| crystal | case | method | remark | solute segregation energy to the energetically preferred site from a substitutional site in bulk MoSi2 (negative if bound) [eV] |
|---|---|---|---|---|
| C_Si substitution at the coincidence-site-lattice interface between tetragonal MoSi2(110) and bcc Ta(110) | one solute atom per 1.06 nm², matched at 3:7 surface cells, rotated by 24.7°, Ta strained by 1.4% and -3.1% | RPBE | not checked against measurements; an idealized interface, with no sites tried inside the Ta; the solute relaxes over 1 Å off that site | -1.81 |